DFT results

V2AuC (R-3m); HISS; computed bandgap 0.0 eV
LiIn2BiI6 (lithium indium bismuth iodide) (R3); r2SCAN; computed bandgap 1.8 eV